| compound | space group | theory | G-modulus [GPa] | modulus of elasticity in tension [GPa] |
|---|---|---|---|---|
| indium tungstate (In2W3O12) | P2_13, no. 198 | DFT (r2SCAN) | 23 | 59 |
| AlCrO3 | R32, no. 155 | DFT (r2SCAN) | 147 | 369 |